Simulation summary

Q: What does r²SCAN ΔSCF on r²SCAN+rVV10 geometries give for an N atom (bonded to 2 C, and to La of the surface) of intact adsorbed pyridine on pristine (0001) facet of hexagonal-phase La2O3 (θ = 0.83 nm⁻²) (remark: not checked against measurements)?
A: The initial-state part of the N 1s shift (relative to N bonded to 2 C in gaseous pyridine) is 1.11 eV.